## gaseous WFCl5⁻, doublet, anion of: pentachlorofluorotungsten
ωB97X-D3(BJ) results
lowest spin population on an individual chlorine atom from Hirshfeld analysis: -0.01
maximum Hirshfeld spin population on a single Cl atom: 0.06

## gaseous TaEtCl4⁻, doublet, anion of: tetrachloro(ethyl)tantalum
ωB97X-D3(BJ) results
lowest spin population on an individual chlorine atom from Hirshfeld analysis: 0.00
maximum Hirshfeld spin population on a single Cl atom: 0.07

## gaseous RuOCl4⁺, doublet, rearranged, cation of: tetrachlorooxoruthenium
ωB97X-D3(BJ) results
lowest spin population on an individual chlorine atom from Hirshfeld analysis: 0.00
maximum Hirshfeld spin population on a single Cl atom: 0.13

## gaseous Zr(SiH3)Cl3⁻, doublet, anion of: trichloro(silyl)zirconium
ωB97X-D3(BJ) results
lowest spin population on an individual chlorine atom from Hirshfeld analysis: 0.03
maximum Hirshfeld spin population on a single Cl atom: 0.06

## gaseous WFCl4⁻, triplet, anion of: tetrachlorofluorotungsten
ωB97X-D3(BJ) results
lowest spin population on an individual chlorine atom from Hirshfeld analysis: 0.07
maximum Hirshfeld spin population on a single Cl atom: 0.12

## gaseous SnPhCl3⁻, doublet, anion of: trichloro(phenyl)tin
ωB97X-D3(BJ) results
lowest spin population on an individual chlorine atom from Hirshfeld analysis: 0.06
maximum Hirshfeld spin population on a single Cl atom: 0.18

## gaseous MoFCl5⁺, doublet, cation of: pentachlorofluoromolybdenum
ωB97X-D3(BJ) results
lowest spin population on an individual chlorine atom from Hirshfeld analysis: -0.01
maximum Hirshfeld spin population on a single Cl atom: 0.51

## gaseous MoMeCl4, name: tetrachloro(methyl)molybdenum
ωB97X-D3(BJ) results
lowest spin population on an individual chlorine atom from Hirshfeld analysis: -0.01
maximum Hirshfeld spin population on a single Cl atom: 0.07

## gaseous MoCl3(PMe3)2⁻, triplet, anion of: trichlorobis(trimethylphosphine)molybdenum
ωB97X-D3(BJ) results
lowest spin population on an individual chlorine atom from Hirshfeld analysis: 0.05
maximum Hirshfeld spin population on a single Cl atom: 0.12
lowest Hirshfeld spin population on one trimethylphosphine ligand: 0.05
highest Hirshfeld spin population on one trimethylphosphine ligand: 0.08

## gaseous SnFCl3⁺, doublet, cation of: trichlorofluorotin
ωB97X-D3(BJ) results
lowest spin population on an individual chlorine atom from Hirshfeld analysis: -0.01
maximum Hirshfeld spin population on a single Cl atom: 0.50

## gaseous CoHCl2⁺, quartet, rearranged, cation of: dichlorohydridocobalt
ωB97X-D3(BJ) results
lowest spin population on an individual chlorine atom from Hirshfeld analysis: 0.03
maximum Hirshfeld spin population on a single Cl atom: 0.23

## gaseous [(TaCl5)2]⁻, doublet, anion of: tantalum pentachloride dimer
ωB97X-D3(BJ) results
lowest spin population on an individual chlorine atom from Hirshfeld analysis: 0.00
maximum Hirshfeld spin population on a single Cl atom: 0.08

## gaseous CHCl3⁺, doublet, cation of: trichloromethane
ωB97X-D3(BJ) results
lowest spin population on an individual chlorine atom from Hirshfeld analysis: -0.01
maximum Hirshfeld spin population on a single Cl atom: 0.49

## gaseous SiCpCl3⁻, doublet, anion of: trichloro(cyclopentadienyl)silane
ωB97X-D3(BJ) results
lowest spin population on an individual chlorine atom from Hirshfeld analysis: 0.05
maximum Hirshfeld spin population on a single Cl atom: 0.19